r²SCAN predicts that hydrogen interstitial in a-In2O3 (charge -1, with H bonded to In at 1.90 Å, In at 2.02 Å, and 2.52 Å from the nearest O) (remark: a learned potential made the glass; this method's wavenumbers just missed their lab check) has a frequency of the highest harmonic H mode of 1278 1/cm and a H Bader charge of -0.47 e.
r²SCAN on r²SCAN+rVV10 geometries gives an O atom (in CO; bonded to C) of reacted Mo(CO)6 (split into C5MoO5 (on W) and CO (on W)) on bare W(110) (coverage 0.88 per nm²) (remark: other products may be lower) an O Bader charge (ground state) of -1.13 e, a final-state Bader charge of O, including the core-hole charge of -0.75 e and an increase in the adsorbate's Bader electron population with the core hole (an overestimate of the charge transfer) of 1.00.
ωB97X-V predicts that the product complex of the gas-phase ligand exchange WOF4 + AlCl3 → WOClF3 + AlCl2F (singlet) has an aluminum–fluorine distance for the bond that the reaction forms of 1.76 Å and a Mayer bond order of the Al–F bond formed in the reaction of 0.74.
rev-vdW-DF2 predicts that adsorbed cyclo-CH2CH2CHCHCH on the (321) surface of molybdenum has a total net Bader charge summed over the adsorbate atoms of -0.68 e, a work function change upon adsorption at one adsorbate per 1.11 nm² of -0.45 eV and a maximum harmonic vibrational wavenumber of the adsorbate of 3092 1/cm.